First-principles data

At the SevenNet-0 (machine-learned potential) level, Li16Nb2N8O in R-3 shows a heat of formation of -0.89 eV atom⁻¹. According to PBEsol, SrAg4SnO4 in C2, monoclinic (remark: doubtful: it relaxed to a cell whose proportions differ from the given one's by over 8%) has an atomic volume of 16.2 Å³/atom.